First-principles data

Task: estimate the r2SCAN result for Sr13Al6Si8O (No. 12).
Answer: 4d-projected local density of states at the Fermi level per eV per strontium atom 0.22, 3p-projected local density of states at the Fermi level per eV per aluminum atom 0.29, 3p-projected local density of states at the Fermi level per eV per silicon atom 0.19 and 2p-projected local density of states at the Fermi level per eV per oxygen atom 0.019

Task: estimate the r2SCAN result for HfZrFeGe2 (No. 12).
Answer: 5d-projected local density of states at the Fermi level per eV per hafnium atom 0.44, 4d-projected local density of states at the Fermi level per eV per zirconium atom 0.59, 3d-projected local density of states at the Fermi level per eV per iron atom 0.72, 4s-projected local density of states at the Fermi level per eV per germanium atom 0.008 and 4p-projected local density of states at the Fermi level per eV per germanium atom 0.092

Task: estimate the r2SCAN result for SrAgAl (No. 62).
Answer: 4d-projected local density of states at the Fermi level per eV per strontium atom 0.33, 4d-projected local density of states at the Fermi level per eV per silver atom 0.035 and 3p-projected local density of states at the Fermi level per eV per aluminum atom 0.49

Task: estimate the r2SCAN result for TiTaNb3 (No. 12).
Answer: 3d-projected local density of states at the Fermi level per eV per titanium atom 1.57, 5d-projected local density of states at the Fermi level per eV per tantalum atom 1.09 and 4d-projected local density of states at the Fermi level per eV per niobium atom 1.12

Q: What does r2SCAN give for Au2GaSn (No. 59)?
A: The 5d-projected local density of states at the Fermi level per eV per gold atom is 0.077, the 4s-projected local density of states at the Fermi level per eV per gallium atom is 0.11, the 4p-projected local density of states at the Fermi level per eV per gallium atom is 0.30, the 5s-projected local density of states at the Fermi level per eV per tin atom is 0.083 and the 5p-projected local density of states at the Fermi level per eV per tin atom is 0.40.

Task: estimate the r2SCAN+rVV10 result for Cr2Te2ICl (No. 25).
Answer: 3d-projected local density of states at the Fermi level per eV per chromium atom 0.31, 5s-projected local density of states at the Fermi level per eV per tellurium atom 0.035, 5p-projected local density of states at the Fermi level per eV per tellurium atom 0.12, 5p-projected local density of states at the Fermi level per eV per iodine atom 0.064 and 3p-projected local density of states at the Fermi level per eV per chlorine atom 0.038

Q: What does r2SCAN+rVV10 give for Sr6RhPd (Amm2)?
A: The 4d-projected local density of states at the Fermi level per eV per strontium atom is 0.52, the 4d-projected local density of states at the Fermi level per eV per rhodium atom is 0.29 and the 4d-projected local density of states at the Fermi level per eV per palladium atom is 0.073.

Task: estimate the r2SCAN+rVV10 result for UCI (No. 12).
Answer: 6d-projected local density of states at the Fermi level per eV per uranium atom 0.12, 5f-projected local density of states at the Fermi level per eV per uranium atom 0.70, 2p-projected local density of states at the Fermi level per eV per carbon atom 0.025 and 5p-projected local density of states at the Fermi level per eV per iodine atom 0.019

Task: estimate the r2SCAN+U result for Ni3O4 (No. 12).
Answer: 3d-projected local density of states at the Fermi level per eV per nickel atom 0.027 and 2p-projected local density of states at the Fermi level per eV per oxygen atom 0.035

Q: What does r2SCAN give for SrLa2Zn9 (No. 166)?
A: The 4d-projected local density of states at the Fermi level per eV per strontium atom is 0.73, the 5d-projected local density of states at the Fermi level per eV per lanthanum atom is 1.18, the 4f-projected local density of states at the Fermi level per eV per lanthanum atom is 0.14 and the 3d-projected local density of states at the Fermi level per eV per zinc atom is 0.011.

Q: What does r2SCAN give for Tb3Au5Zn (Cmcm)?
A: The 5d-projected local density of states at the Fermi level per eV per terbium atom is 1.12, the 5d-projected local density of states at the Fermi level per eV per gold atom is 0.060 and the 3d-projected local density of states at the Fermi level per eV per zinc atom is 0.009.

Q: What does r2SCAN give for BaPt2SnSb (P21/m)?
A: The 5d-projected local density of states at the Fermi level per eV per barium atom is 0.45, the 5d-projected local density of states at the Fermi level per eV per platinum atom is 0.31, the 5s-projected local density of states at the Fermi level per eV per tin atom is 0.049, the 5p-projected local density of states at the Fermi level per eV per tin atom is 0.39, the 5s-projected local density of states at the Fermi level per eV per antimony atom is 0.039 and the 5p-projected local density of states at the Fermi level per eV per antimony atom is 0.52.

Q: What does r2SCAN give for MgFeRh4Ga2 (P4/mmm)?
A: The 3d-projected local density of states at the Fermi level per eV per iron atom is 0.21, the 4d-projected local density of states at the Fermi level per eV per rhodium atom is 0.16, the 4s-projected local density of states at the Fermi level per eV per gallium atom is 0.025 and the 4p-projected local density of states at the Fermi level per eV per gallium atom is 0.10.

Q: What does r2SCAN give for GaAl2B28 (No. 1)?
A: The 4s-projected local density of states at the Fermi level per eV per gallium atom is 0.31, the 4p-projected local density of states at the Fermi level per eV per gallium atom is 0.046, the 3p-projected local density of states at the Fermi level per eV per aluminum atom is 0.012 and the 2p-projected local density of states at the Fermi level per eV per boron atom is 0.016.

Task: estimate the r2SCAN+rVV10 result for NiMnFeSe3 (P21/m).
Answer: 3d-projected local density of states at the Fermi level per eV per nickel atom 0.94, 3d-projected local density of states at the Fermi level per eV per manganese atom 0.22, 3d-projected local density of states at the Fermi level per eV per iron atom 0.79 and 4p-projected local density of states at the Fermi level per eV per selenium atom 0.35

Task: estimate the r2SCAN result for MnFePt3 (No. 15).
Answer: 3d-projected local density of states at the Fermi level per eV per manganese atom 0.19, 3d-projected local density of states at the Fermi level per eV per iron atom 0.68 and 5d-projected local density of states at the Fermi level per eV per platinum atom 0.40